DFT results

Task: estimate the HSE06+SOC result for electrons in beta-mercury diiodate.
Answer: S at carrier concentration 1e+18 cm⁻³ and T = 300 K -561 uV/K, S at carrier concentration 1e+19 cm⁻³ and T = 300 K -365 uV/K, S at carrier concentration 1e+20 cm⁻³ and T = 300 K -187 uV/K and S at carrier concentration 1e+21 cm⁻³ and T = 300 K -60 uV/K